Calculated properties

1. CdTe4Zn3 [P-4m2], Sb incorporated on the Te sublattice (next to 2 Cd and 2 Zn), 1 of 16 replaced: AK13 computed largest energy gap near the Fermi level 1.802 eV, computed energy gap between occupied and unoccupied states 0.000 eV
2. VRu3 [P63/mmc], (0001) surface, 4.2 Å film: r2SCAN+SOC density of states within about 0.2 eV of the Fermi energy 1.228 states/eV per atom
3. Al3Ti [R-3m], neutral vacant Ti site, calculated in a cell of 36 atoms: TM density of states within about 0.4 eV of the Fermi energy 0.548 states/eV per atom
4. Cs2PbZn2S4 [C2/m], (010) surface, 8.1 Å film: HSE ionisation energy 4.60 eV